CaLa₈Ru₄ (space group C2/m) by r2SCAN meta-GGA => E_f -0.23 eV per atom
Y₁₅Si₉C (space group P6₃mc) by r2SCAN meta-GGA => E_f -0.79 eV per atom
YFeC (space group Imma) by r2SCAN meta-GGA => E_f -0.18 eV per atom
Cs₃Sc₂ZrTe₆ (space group C2/m) by r²SCAN+rVV10 => E_f -1.37 eV per atom
Tl2MoCl2F4 (space group C2/m) by r²SCAN+U => E_f -2.06 eV per atom
CuCo2FeCr8S16 (space group R3m) by r2SCAN meta-GGA => E_f -0.94 eV per atom
MgIrSb (space group F4̄3m) by r2SCAN meta-GGA => E_f -0.45 eV per atom
MgCdS2 (space group P1) by r2SCAN meta-GGA => E_f -1.17 eV per atom
Sm₃CoGaS₇ (space group P6₃) by r2SCAN meta-GGA => E_f -1.76 eV per atom
CsCoScF₆ (space group C2/m) by r²SCAN+U => E_f -3.40 eV per atom
CoPt2 (space group I4/mmm) by r2SCAN meta-GGA => E_f -0.15 eV per atom
Y₅Ge₆ (space group Cmmm) by r2SCAN meta-GGA => E_f -0.86 eV per atom
RbKReH9 (space group Pnma) by r2SCAN meta-GGA => E_f -0.31 eV per atom
Fr5InCl6 (space group C2/m) by r²SCAN+rVV10 => E_f -1.99 eV per atom
La₃AuAl₃Ge₂ (space group P6̄2m) by r2SCAN meta-GGA => E_f -0.74 eV per atom
Sr₂Ir₄ZnSb₃ (space group P4̄m2) by r2SCAN meta-GGA => E_f -0.56 eV per atom
RbK₂NaI₄ (space group P2/m) by r²SCAN+rVV10 => E_f -1.62 eV per atom
PtGeAs (space group P2₁/c) by r2SCAN meta-GGA => E_f -0.47 eV per atom
ZnTeO₃ (space group P2₁/c) by r2SCAN meta-GGA => E_f -1.29 eV per atom [experimental value: ZnTeO3 (amorphous): formation enthalpy = -689.6 kJ/mol]
C₉H₁₃Cl₂CoNS₂ (space group P1̄) by r²SCAN+rVV10 => E_f -0.20 eV per atom
AlSnIrO₆ (space group P3̄1c) by r2SCAN meta-GGA => E_f -1.79 eV per atom
Sr2CaBiO6 (space group P21/c) by r2SCAN meta-GGA => E_f -2.24 eV per atom
NaBeMnSe₃ (space group Cmcm) by r2SCAN meta-GGA => E_f -0.95 eV per atom
In2TaCl6 (space group I4/mmm) by r²SCAN+rVV10 => E_f -1.35 eV per atom